Calculated properties

When Ge2BiSb3Te8 (Pm, no. 6) is calculated with r²SCAN (remark: doubtful: the gap is so narrow that the bands may be inverted), the harmonic average of the effective mass of holes over crystal directions is 0.202 mₑ.
We ran GGA-PBEsol on ordered ScTa0.5Nb0.5O4 (Immm, no. 71) and found that its harmonic average of the effective mass of holes over crystal directions is 2.090 mₑ, its GH is 93.84 GPa, its VRH-averaged elastic modulus E is 243.6 GPa, its highest Gamma-point phonon wavenumber of the calculated cell is 806.3 cm⁻¹, its ν_VRH is 0.298 and its longitudinal wave speed cL in a polycrystal is 7.521 km/s.
When Y3ScSi6N8O6 (Cm, no. 8) is calculated with LDA, the harmonic average of the effective mass of holes over crystal directions is 1.455 mₑ.
We ran LDA on ordered W0.5Mo0.5SSe (Pm, no. 6) and found that its harmonic average of the effective mass of holes over crystal directions is 0.818 mₑ.
We ran rVV10 on an atomically thin sheet of beta-PbO (layer count 1) and found that its harmonic average of the effective mass of holes over crystal directions is 1.306 mₑ.
We ran GGA-PBEsol on ordered Cd0.5Mg0.25Zn0.25Se (Pm, no. 6) and found that its harmonic average of the effective mass of holes over crystal directions is 0.281 mₑ, its GH is 16.98 GPa, its VRH-averaged elastic modulus E is 46.05 GPa, its highest Gamma-point phonon wavenumber of the calculated cell is 288.9 cm⁻¹, its alloy formation enthalpy from the Pmc21 parent compounds CdZnSe2 and CdMgSe2 is 4.497 meV atom⁻¹ and its ν_VRH is 0.356.
We ran revTPSS on Ca2MgP2O8 (R-3m, no. 166) (remark: doubtful) and found that its harmonic average of the effective mass of holes over crystal directions is 3.377 mₑ.
When ordered WTe0.25S0.75Se (Pm, no. 6) is calculated with r²SCAN, the harmonic average of the effective mass of holes over crystal directions is 0.879 mₑ.
We ran LDA on GaAl5AsP5 (Pmm2) and found that its harmonic average of the effective mass of holes over crystal directions is 0.317 mₑ.
When an atomically thin sheet of SnPtS3Se (Pm, no. 6) (2-layer) is calculated with PBE+D3(BJ), the harmonic average of the effective mass of holes over crystal directions is 0.767 mₑ.
We ran LAK on TiGe2O6 (C2) (remark: doubtful) and found that its harmonic average of the effective mass of holes over crystal directions is 4.008 mₑ.
When HfSiN2O (Cm) is calculated with GGA-PBEsol (remark: doubtful), the harmonic average of the effective mass of holes over crystal directions is 1.440 mₑ.
We ran GGA-PBE on CdInAlO4 (Imma, no. 74) (remark: doubtful) and found that its harmonic average of the effective mass of holes over crystal directions is 1.441 mₑ.
We ran GGA-PBEsol on Lu2ScAlO6 (R3, no. 146) and found that its harmonic average of the effective mass of holes over crystal directions is 1.804 mₑ, its GH is 81.76 GPa, its VRH-averaged elastic modulus E is 212.8 GPa, its c11 is 323.0 GPa, its c12 is 155.2 GPa and its c13 is 115.0 GPa.
We ran mBJ on Ca6N2AsP (Pmn2_1, no. 31) and found that its harmonic average of the effective mass of holes over crystal directions is 0.527 mₑ.
We ran LDA on ordered Na0.5Li0.5TaO3 (R3, no. 146) and found that its harmonic average of the effective mass of holes over crystal directions is 2.424 mₑ.
We ran LDA on an atomically thin sheet of BP (P6_3/mmc, no. 194) (2-layer) and found that its harmonic average of the effective mass of holes over crystal directions is 0.124 mₑ.
We ran GGA-PBE on an atomically thin sheet of HfSnMoS6 (remark: doubtful: the gap is so narrow that the bands may be inverted) and found that its harmonic average of the effective mass of holes over crystal directions is 0.327 mₑ.
We ran GGA-PBE on In2Sc5N7 (C2/m, no. 12) and found that its harmonic average of the effective mass of holes over crystal directions is 0.849 mₑ.
We ran optB86b-vdW on Pb2SnSiCl12 (C2) (remark: doubtful) and found that its harmonic average of the effective mass of holes over crystal directions is 3.394 mₑ.
When an atomically thin sheet of AgAlCl4 (C2/m, no. 12) (2-layer) is calculated with PBE+D3(BJ), the harmonic average of the effective mass of holes over crystal directions is 2.304 mₑ.
When a sheet of PtS2 (P-3m1) (2 layers) is calculated with rev-vdW-DF2, the harmonic average of the effective mass of holes over crystal directions is 0.488 mₑ.
When an atomically thin sheet of ordered Hf0.25Zr0.75Se2 (P-3m1, no. 164) (3-layer) is calculated with rev-vdW-DF2 (remark: doubtful: the gap is so narrow that the bands may be inverted), the harmonic average of the effective mass of holes over crystal directions is 0.177 mₑ.
We ran r²SCAN on ordered AlAs0.25Sb0.75 (P-43m, no. 215) and found that its harmonic average of the effective mass of holes over crystal directions is 0.208 mₑ and its highest Gamma-point phonon wavenumber of the calculated cell is 357.7 cm⁻¹.
We ran GGA-PBE on InGaTe5 (I-4, no. 82) and found that its harmonic average of the effective mass of holes over crystal directions is 0.465 mₑ and its alloy formation enthalpy from the I4/m parent compounds Ga2Te5 and In2Te5 is 4.317 meV atom⁻¹.
We ran GGA-PBE on YInGa4Sc2N8 (I-4m2, no. 119) and found that its harmonic average of the effective mass of holes over crystal directions is 1.445 mₑ.
We ran PBE+D3(BJ) on ordered Al0.875Ga0.125Te0.5Se0.5 (R3m, no. 160) and found that its harmonic average of the effective mass of holes over crystal directions is 0.311 mₑ and its alloy formation enthalpy from the R3m parent compounds Al2TeSe and Ga2TeSe is 3.418 meV atom⁻¹.
When CdSnPbCl6 (P312, no. 149) is calculated with LDA (remark: doubtful), the harmonic average of the effective mass of holes over crystal directions is 0.810 mₑ.
When ordered BiSbS1.5Te0.75Se0.75 (Pm, no. 6) is calculated with PBE+D3(BJ) (remark: doubtful: the gap is so narrow that the bands may be inverted), the harmonic average of the effective mass of holes over crystal directions is 0.819 mₑ.
When an atomically thin sheet of Hf3SSe5 (R3, no. 146) (layer count 1) is calculated with rSCAN, the harmonic average of the effective mass of holes over crystal directions is 0.209 mₑ.
When AgBiO2 (R-3m, no. 166) is calculated with GGA-PBEsol (remark: doubtful), the harmonic average of the effective mass of holes over crystal directions is 1.449 mₑ.
When an atomically thin sheet of Ge4NF4Cl (Cm, no. 8) (2-layer) is calculated with rVV10 (remark: doubtful), the harmonic average of the effective mass of holes over crystal directions is 2.312 mₑ.